Task: estimate the r2SCAN meta-GGA result for the (110) surface plane of ordered Mg0.5Zn0.5As2 (P222_1).
Answer: surface energy 0.63 J/m²

Q: What does r2SCAN meta-GGA give for CsSc16N16 (P-42m)?
A: The calculated band gap is 0.00 eV.

Q: What does r2SCAN meta-GGA give for Nd2Ir2O7 (Fd-3m)?
A: The gain of a non-collinear order over the lowest collinear one is 0.0 meV per magnetic atom, the gain of a non-collinear order with the crystal held is 0.0 meV per magnetic atom, the gain of a non-coplanar order over the lowest flat or collinear one is 0.0 meV per magnetic atom, the gain of the lowest order found, collinear or not, over the try's own is 0.0 meV per magnetic atom and the lead of the lowest order, collinear or not, over parallel spins is 0.0 meV per magnetic atom.

Q: What does r2SCAN meta-GGA give for La2RuCu2 (Cmcm)?
A: The shear modulus is 18 GPa and the Young's modulus is 49 GPa.

Q: What does r2SCAN+U give for Ni5O6 (C2/m)?
A: The density is 6.12 g/cm³ and the energy above competing phases is 55 meV/atom.

Task: estimate the r2SCAN meta-GGA result for HfNbB4 (Cmcm).
Answer: bulk modulus 275 GPa

Task: estimate the HSE06 hybrid DFT result for BeSi4O9 (Ccc2).
Answer: calculated band gap 7.58 eV

Task: estimate the r2SCAN meta-GGA result for Sr4HfO6 (R-3c).
Answer: energy of formation -3.22 eV per atom

Task: estimate the r2SCAN meta-GGA result for KC3ON4H (C2/c) (no spin).
Answer: calculated least direct gap 3.17 eV

Task: estimate the r2SCAN+rVV10 result for Nb2NSe2 (P6_3mc).
Answer: barrier to sliding 1.37 meV/Å² and barrier to sliding, at the harder gap if there are two 1.37 meV/Å²

Task: estimate the r2SCAN meta-GGA result for Ag2HfO3 (P6_3/mcm).
Answer: energy of formation -1.93 eV per atom

Task: estimate the RPBE result for the (110) surface plane of Co3B (tricobalt boride) (I-4).
Answer: adsorption energy of whole H2O in RPBE -0.33 eV

Q: What does HSE06 hybrid DFT give for Sr3Ni2O6 (R-3c)?
A: The calculated least direct gap is 2.97 eV.

Q: What does r2SCAN+rVV10 give for Bi2Cu4Sb2O4S5 (I4/mmm)?
A: The density is 6.84 g/cm³, the energy above competing phases is 110 meV/atom, the cohesive energy is 3.85 eV/atom and the states at Fermi level is 0.32 per eV per atom.

Task: estimate the r2SCAN meta-GGA result for Ca6Cu16Al7 (Fm-3m).
Answer: net moment 0.00 μB per atom

Q: What does r2SCAN meta-GGA give for VWC2 (P6_3/mmc)?
A: The density is 11.04 g/cm³, the energy above competing phases is 156 meV/atom, the cohesive energy is 7.20 eV/atom and the states at Fermi level is 0.38 per eV per atom.

Task: estimate the HSE06 hybrid DFT result for KLa2AuO5 (P4/mbm).
Answer: calculated least direct gap 3.81 eV and calculated band gap with spin-orbit coupling 3.71 eV

Q: What does r2SCAN meta-GGA give for In3AlO6 (Pnma)?
A: The net moment is 0.00 μB per atom.

Task: estimate the r2SCAN+rVV10 result for MgIn10Se10S6 (C2/m).
Answer: net moment 0.00 μB per atom

Q: What does r2SCAN meta-GGA give for Y3GaO6 (Cmc2_1)?
A: The volume is 13.3 Å³ per atom.

Q: What does r2SCAN meta-GGA give for PdGa2S4 (P2/c)?
A: The density is 4.23 g/cm³, the energy above competing phases is 110 meV/atom and the cohesive energy is 3.69 eV/atom.

Task: estimate the r2SCAN+rVV10 result for Zn4PNCl2 (I-42m).
Answer: volume 18.5 Å³ per atom

Q: What does r2SCAN+rVV10 give for La3Bi2Se3 (I4/mmm)?
A: The energy of formation is -1.80 eV per atom.

Task: estimate the r2SCAN+rVV10 result for Ba2SnP2Te (Pnma).
Answer: density 4.84 g/cm³, energy above competing phases 154 meV/atom and cohesive energy 3.99 eV/atom

Task: estimate the r2SCAN meta-GGA result for LuAlO3 (LuAP) (R3c).
Answer: net moment 0.00 μB per atom

Q: What does r2SCAN meta-GGA give for a neutral vacant O site in columbite nickel niobate?
A: The change of the net moment by a vacancy is -2 μB.

Task: estimate the r2SCAN meta-GGA result for the (210) surface plane of Rb2AgTaO4 (P4/mmm).
Answer: surface energy 0.58 J/m²

Task: estimate the r2SCANh result for PdZn15Ge8Si8As32 (P-4).
Answer: volume 21.9 Å³ per atom

Q: What does r2SCAN+rVV10, averaged at 300 K give for Ga(SO4)F (C2/c)?
A: The mean hole mass is 3.49 mₑ.

Q: What does r2SCAN+U+rVV10 give for SrV2F12 (P21)?
A: The volume is 13.8 Å³ per atom.

Q: What does HSE06 hybrid DFT give for ordered Ge0.25Si0.75 (R-3m)?
A: The calculated band gap is 0.96 eV.

Q: What does r2SCAN meta-GGA give for Cu2Hg5Ti4Te6S2 (P-3m1)?
A: The volume is 24.4 Å³ per atom.